GeSi7 (Pmm2) (+1% uniaxial strain along [001]) was studied in r²SCAN, where its lattice constant a equals 3.858 Å, its b-axis lattice constant equals 7.714 Å, its c lattice constant equals 5.511 Å, its D_calc equals 2.726 g cm⁻³, its mean nearest-neighbor separation equals 2.362 Å and its smallest first-neighbour distance of silicon equals 2.355 Å.
full-Heusler TaFe2Al ((110) biaxial strain, ε = +1.6%) was studied in PET-OMat-S (machine-learned potential), where its isotropic average of the lattice thermal conductivity tensor at room temperature equals 23.49 W/(m K) and its average lattice thermal conductivity of the isotopically pure crystal at room temperature equals 23.77 W/(m K).
titanium monosilicide (TiSi) (Cmcm, orthorhombic) was studied in r²SCAN, where its volume equals 14.8 Å3/atom.
OsPt4 (I4/m, tetragonal) was studied in PBEsol, where its elastic tensor component C33 equals 454.8 GPa, its elastic tensor component C44 equals 165.2 GPa, its VRH Poisson's ratio equals 0.313, its longitudinal sound velocity v_l (polycrystalline) equals 4.776 km s⁻¹, its polycrystalline transverse sound velocity equals 2.490 km s⁻¹ and its θ_D^el equals 338.3 K.